Sr4Ni3As (Pmm2) | MACE-MPA-0 (machine-learned potential) | shear modulus (Hill average): 17.72 GPa | Young's modulus (Hill average): 44.35 GPa | Poisson's ratio (Hill average): 0.251 | longitudinal speed of sound in a polycrystal: 3.384 km/s | transverse speed of sound in a polycrystal: 1.950 km/s | elastic Debye temperature: 215.4 K
barium lanthanum lead oxide BaLa2PbO6 (R-3, rhombohedral) | DFT (r2SCAN) | volume: 18 Å³ per atom
ordered Al0.8In0.2P0.4Sb0.6 (Imm2, orthorhombic), +1.5% uniaxial strain along [001], other dimensions held | r2SCAN+rVV10 (remark: doubtful) | mean electron effective mass: 0.39 electron masses
cubic CaVO3 (Pm-3m), on the lattice of SrVO3 | hybrid DFT (HSE06) | density of states within about 0.2 eV of the Fermi level: 0.206 states/eV per atom | spin polarisation near the Fermi level: 100 % | largest spin moment on one atom: 0.915 μB
YPd6Sb (P4/mmm) | LAK | density of states within about 0.2 eV of the Fermi level: 0.467 states/eV per atom
cobalt nickel phosphide CoNiP (P4/nmm, tetragonal), -3% biaxial strain in the (100) plane | DFT (PBEsol) | energy relative to the unstrained cell: 24.18 meV/atom | mean in-plane stress, positive in tension: -12.89 GPa
Nb3Co3Pt2 (Pmm2) | MACE-MPA-0 (machine-learned potential) | volume: 15 Å³ per atom
PbGe2Cl6 (C2/m, monoclinic), -2% uniaxial strain along [100] | r2SCAN+rVV10 | longest distance from Ge to its first shell of neighbours: 2.367 Å
K4Sn4As2BiSb (I4mm, tetragonal) | DFT (PBEsol) | lowest optical phonon at the zone centre (negative if imaginary): -39.77 cm⁻¹
intermetallic NiCuAl2 (P4/mmm, tetragonal), +1% biaxial strain in the (001) plane | WC | density of states within about 0.2 eV of the Fermi level: 0.241 states/eV per atom | mean Fermi velocity: 9.004 10⁵ m/s
hafnium titanium phosphide HfTiP (P-62m, hexagonal) | DFT (r2SCAN) | reflectance at 589 nm: 61.62 % | refractive index at 589 nm: 3.067 | refractive index at 193 nm: 2.316 | extinction coefficient at 193 nm: 2.016
CaCoNiSn2 (I-4m2) | DFT (LDA) | bulk modulus: 88 GPa